DFT results

formula & space group & system & theory & calculated electronic band gap [eV] \\
\hline
Ba2H6CoO6 & P21/c & +3.6% biaxial strain in the (010) plane & HSE06 hybrid DFT & 4.54 \\